Calculated properties

With r²SCAN, we obtain for a freestanding 0.79-nm-diameter nanowire oriented along the [110] direction of ZrAl3 (I4/mmm, #139) (D0₂₃-type, 16 atoms per period along the axis, Al12Zr4) (remark: magnetic here, unlike the bulk, perhaps spuriously) a mean change in bond length on relaxing from the ideal cut of -1.7 % and a largest distance between nuclei across the wire of 6.1 Å.